Calculations on Ru2IrCuAl4 (space group Pmmm, No. 47) (+0.75% biaxial strain in the (100) plane) with PBE yield a longest Cu–X distance (X = first-shell neighbor) of 3.027 Å and a lattice strain Δd/d_0 of the (100) planes of -0.608 %.

With PBEsol, we obtain for stranskiite (CuZn2As2O8) (+0.75% biaxial strain in the (010) plane) a longest Cu–X distance (X = first-shell neighbor) of 1.985 Å and a lattice strain Δd/d_0 of the (010) planes of -0.786 %.

With PBEsol, we obtain for Co7Cu (space group C2/m) (+1% uniaxial strain along [001]) a longest Cu–X distance (X = first-shell neighbor) of 2.501 Å and a mean transverse normal strain of -0.357 %.

With PBEsol, we obtain for CoAg2Cu (space group Ama2, No. 40) (+1% uniaxial strain along [010]) a longest Cu–X distance (X = first-shell neighbor) of 3.031 Å and a mean transverse normal strain of -0.353 %.

With PBEsol, we obtain for Pd3AuCu4 (space group Pmm2, No. 25) a longest Cu–X distance (X = first-shell neighbor) of 2.716 Å.

Calculations on Cu2In2S3Se (space group C2, No. 5) (-0.5% biaxial strain in the (001) plane) with PBEsol yield a longest Cu–X distance (X = first-shell neighbor) of 2.427 Å and a lattice strain Δd/d_0 of the (001) planes of 0.582 %.

Calculations on CuMnO2 (space group P-1, No. 2) (+1.2% biaxial strain in the (100) plane) with PBEsol yield a longest Cu–X distance (X = first-shell neighbor) of 1.835 Å and a lattice strain Δd/d_0 of the (100) planes of -1.262 %.

Calculations on Mn2Cu2GeSb (space group Pmm2, No. 25) (+1% biaxial strain in the (100) plane) with PBEsol yield a longest Cu–X distance (X = first-shell neighbor) of 2.791 Å and a lattice strain Δd/d_0 of the (100) planes of -0.950 %.

Calculations on CuCrTiS4 (space group Imma) (-0.5% biaxial strain in the (100) plane) with r2SCAN yield a longest Cu–X distance (X = first-shell neighbor) of 2.252 Å and a lattice strain Δd/d_0 of the (100) planes of 0.381 %.

Calculations on Cu2H2OS (space group Pm, No. 6) (-1.6% biaxial strain in the (001) plane) with PBE yield a longest Cu–X distance (X = first-shell neighbor) of 2.317 Å and a lattice strain Δd/d_0 of the (001) planes of 2.503 %.

With r2SCAN, we obtain for příbramite (copper antimony diselenide) (space group Pnma, No. 62) (+1.5% biaxial strain in the (001) plane) a longest Cu–X distance (X = first-shell neighbor) of 2.427 Å and a lattice strain Δd/d_0 of the (001) planes of -1.357 %.

With rev-vdW-DF2, we obtain for CuCl2 (space group Pnnm) (-2% biaxial strain in the (010) plane) a longest Cu–X distance (X = first-shell neighbor) of 2.257 Å and a lattice strain Δd/d_0 of the (010) planes of 1.986 %.

Calculations on BaCuF4 (space group Cmc2_1, No. 36) with PBE yield a longest Cu–X distance (X = first-shell neighbor) of 2.150 Å.

With PBEsol, we obtain for Pt2NiAg2Cu7 (space group Pmmm, No. 47) a longest Cu–X distance (X = first-shell neighbor) of 2.751 Å.

With PBE, we obtain for Mn3NiCu2Al6 (space group P2/m, No. 10) (at 3 GPa) a longest Cu–X distance (X = first-shell neighbor) of 2.806 Å and a change in cell volume of -2.195 %.

With PBE+D3(BJ), we obtain for cuprous aluminum tetrachloride (space group P2/m, No. 10) (+2.4% uniaxial strain along [100]) a longest Cu–X distance (X = first-shell neighbor) of 2.632 Å and a mean transverse normal strain of -0.083 %.

Calculations on Ag2CuSn (space group Pmm2, No. 25) (+1% uniaxial strain along [001]) with r2SCAN yield a longest Cu–X distance (X = first-shell neighbor) of 2.994 Å and a mean transverse normal strain of -0.390 %.

With PBEsol, we obtain for Na3CuO2 (space group Ibam) (-1.6% biaxial strain in the (001) plane) a longest Cu–X distance (X = first-shell neighbor) of 1.860 Å and a lattice strain Δd/d_0 of the (001) planes of 1.082 %.

With PBEsol, we obtain for Cu3Al2 (space group C2/m, No. 12) (+0.5% biaxial strain in the (001) plane) a longest Cu–X distance (X = first-shell neighbor) of 3.282 Å.

With PBE, we obtain for Fe2CuNi5 (space group Pmmm) (-0.5% biaxial strain in the (001) plane) a longest Cu–X distance (X = first-shell neighbor) of 2.563 Å and a lattice strain Δd/d_0 of the (001) planes of 0.592 %.

With r2SCAN, we obtain for silver copper sulfide (space group Cmcm, No. 63) (-2.4% uniaxial strain along [100]) a longest Cu–X distance (X = first-shell neighbor) of 2.257 Å and a mean transverse normal strain of 1.111 %.

Calculations on CuAlI3Br (space group Cm, No. 8) with PBE+D3(BJ) yield a longest Cu–X distance (X = first-shell neighbor) of 2.840 Å.

Calculations on Ag3Cu3Sn2 (space group Pm, No. 6) (+2% biaxial strain in the (001) plane) with PBE yield a longest Cu–X distance (X = first-shell neighbor) of 3.229 Å and a lattice strain Δd/d_0 of the (001) planes of -3.397 %.

With PBE, we obtain for CoCuZn4Hg4 (space group Cmm2, No. 35) (-2.4% uniaxial strain along [100]) a longest Cu–X distance (X = first-shell neighbor) of 2.790 Å and a mean transverse normal strain of 0.841 %.

With PBE, we obtain for RuCoCuAl3 (space group Amm2, No. 38) (-2.4% uniaxial strain along [100]) a longest Cu–X distance (X = first-shell neighbor) of 2.934 Å and a mean transverse normal strain of 0.868 %.